Computed values

Compound; Symmetry; Functional; Estimated depth of the Ce³⁺ 5d level below the conduction band edge [eV]
orthorhombic NaLuSiO4; Pnma, No. 62; PBEsol, at the ground state's structure; 0.03
tetragonal Y2BeB2O7; P-421m, No. 113; PBEsol, at the ground state's structure; 0.85
delta-Y2Si2O7; Pnma, No. 62; r2SCAN+U, at the ground state's structure; 0.94
Y3Si6N11; P4bm; r2SCAN+U, at the ground state's structure; 0.72